Calculated properties

BaCaAs2O7 (P-1)
functional: r²SCAN
formation enthalpy: -2.29 eV/atom

Sr2AmOsO6 (P2_1/c)
functional: r²SCAN
formation enthalpy: -2.56 eV/atom

LaInSnBi (Pmmm)
functional: r2SCAN+rVV10
formation enthalpy: -0.63 eV/atom

Rb3YSc2Te6 (C2/m)
functional: r2SCAN+rVV10
formation enthalpy: -1.53 eV/atom

AcTaON2 (P1)
functional: r²SCAN
formation enthalpy: -2.24 eV/atom

Rb2NaAmF6 (I4/m)
functional: r²SCAN
formation enthalpy: -3.35 eV/atom

CoCrF6 (P-1)
functional: r2SCAN+U
formation enthalpy: -2.59 eV/atom

Y3Ag4Zn2 (C2/m)
functional: r²SCAN
formation enthalpy: -0.32 eV/atom

Cs2KLiSe2 (Ibam)
functional: r2SCAN+rVV10
formation enthalpy: -1.33 eV/atom

TlSiF5 (Imm2)
functional: r²SCAN
formation enthalpy: -3.02 eV/atom

Pr3NbO4Cl6 (P6_3/m)
functional: r²SCAN
formation enthalpy: -2.97 eV/atom

AcHgIO6 (P312)
functional: r²SCAN
formation enthalpy: -1.34 eV/atom

Ni(H3PO4)2(H2PO4)2 (P-1)
functional: r2SCAN+U+rVV10
formation enthalpy: -1.72 eV/atom

La6Sb2As3Te (C2/m)
functional: r2SCAN+rVV10
formation enthalpy: -1.76 eV/atom

CrZn2Al (P4/mmm)
functional: r²SCAN
formation enthalpy: -0.08 eV/atom

Fr3RbS2 (P-4m2)
functional: r2SCAN+rVV10
formation enthalpy: -1.17 eV/atom

VNi6Cu (P-6m2)
functional: r²SCAN
formation enthalpy: -0.04 eV/atom

K2ZrSnSe4 (P2/m)
functional: r2SCAN+rVV10
formation enthalpy: -1.31 eV/atom

NaCuPuCl6 (P-31c)
functional: r2SCAN+U+rVV10
formation enthalpy: -1.75 eV/atom

Ba2UVO6 (R-3m)
functional: r2SCAN+U
formation enthalpy: -3.26 eV/atom

KTaSe3 (P6_3mc)
functional: r2SCAN+rVV10
formation enthalpy: -1.08 eV/atom

ScZrC (C2/m)
functional: r²SCAN
formation enthalpy: -0.64 eV/atom

MnFe3Nb8O24 (P1)
functional: r2SCAN+U
formation enthalpy: -2.75 eV/atom

NiPdAlF6 (C2/c)
functional: r2SCAN+U
formation enthalpy: -2.58 eV/atom